DFT results

Within r2SCAN, an interstitial boron impurity at the Σ9 (114)[1-10] symmetric tilt grain boundary in body-centred cubic tungsten (B boundary coverage Γ = 1/(0.21 nm²), extension normal to the boundary at 0 K with the in-plane lattice clamped, bicrystal with 34 sites, least width 4.5 Å and 13 Å between adjacent boundaries, its length with clean boundaries defining zero strain) is found to have a distance between the W-W neighbours that the load stretches most (at 0% strain) of 3.12 Å and a max. cavity radius r_max (to nearest nucleus, ε = 0%) of 1.9 Å.